Computed values

Formula, Symmetry, Functional, Result
manganese chloride (Mn₃Cl₈), "C2/m, #12", r2SCAN+U, formation energy from the elements -1.32 eV atom⁻¹
K3Ag2O4, Cmcm, r2SCAN, density 3.92 g/cm3; decomposition energy (negative if stable) -3 meV per atom; crystal binding energy relative to isolated atoms 3.10 eV atom⁻¹
Rb₂FeI₃Br, "P2₁, #4", r2SCAN+U, formation energy from the elements -1.25 eV atom⁻¹
MgSiF₆, "Fm-3m, #225", HSE06, theoretical band gap Eg 9.97 eV